Computed values

r2SCAN+rVV10 gives FrAm2Cl8 [C2/m] (remark: One compound that might be among its lowest competing phases, Fr3Am5Cl18 (structure by analogy, space group P-6, with 26 atoms in its primitive cell), went uncalculated, so the energy above the hull may be too low) a hull distance of 20 meV per atom.
r2SCAN predicts that CoFeTi4S8 [P-1] has a site-projected magnetic moment of Co of 1.89 Bohr magnetons and a site-projected magnetic moment of Fe of 3.02 Bohr magnetons.
r2SCAN+rVV10 gives Tl3AtBr2 [Immm] an atomic volume of 38.6 A^3/atom.
r2SCAN gives Co2NiPdAl4 [R-3m] a Co 3d electron count per atom (filled states) of 8.0, a mean energy of the filled cobalt 3d states measured from the Fermi level of -2.25 eV, a Ni 3d electron count per atom (filled states) of 8.9, a mean energy of the filled nickel 3d states measured from the Fermi level of -2.64 eV, a Pd 4d electron count per atom (filled states) of 9.3 and a mean energy of the filled palladium 4d states measured from the Fermi level of -4.75 eV.
r2SCAN gives MnCo2 [Cmmm] a volume-normalized absorption cross section of a small nanosphere in water (400–700 nm) of 13 μm²/μm³ and a volume-normalized absorption cross section of a small nanosphere in water (700–1350 nm) of 4.4 μm²/μm³.
r2SCAN gives Mg(ClO4)2 [P21/c] a shortest Cl–O distance of 1.41 Å and a shortest Mg–O distance of 2.07 Å.
r2SCAN predicts that Nb3CSe3 [P21/m] has a mean Bader atomic volume of niobium of 13.1 Å^3, a mean Bader atomic volume of carbon of 12.0 Å^3 and a mean Bader atomic volume of selenium of 25.0 Å^3.
r2SCAN gives NaGeS2 [P2/m] a hull distance of 15 meV per atom, a cohesion energy of 3.54 eV per atom and a density ρ of 2.78 g/cc.
r2SCAN+rVV10 gives HgSnCl4 [C2/c] a hull distance of 29 meV per atom, a cohesion energy of 2.59 eV per atom, a density ρ of 4.53 g/cc and a SOC-corrected formation energy of -1.007 eV per atom.
r2SCAN+U gives Li2CeMoO4 [I-4m2] a zz component of the Mo electric-field-gradient tensor in its principal axis system of -7.27 ×10²¹ V/m², a Mo-site field-gradient asymmetry parameter of 0.00, a magnitude of the Mo quadrupole coupling constant of 3.87 MHz and a highest zero-field quadrupole resonance frequency of the Mo nuclei of 1.16 MHz.
r2SCAN predicts that Y2Ir5SnSi2 [P4/mbm] has a bare Drude plasma energy of 4.67 eV, a minimum principal-axis bare plasma energy ħω_p,min of 2.21 eV, a lowest bulk plasmon energy of 19.00 eV, a solar-weighted absorptance of an optically thick sample of 44 %, a VLT (10 nm film) of 29 % and an energy width ΔE of the hyperbolic window of 0.11 eV.
r2SCAN predicts that Ca5LaIn4 [P4/mmm] has an In 5p electron count per atom (filled states) of 2.8 and a mean energy of the filled indium 5p states measured from the Fermi level of -1.54 eV.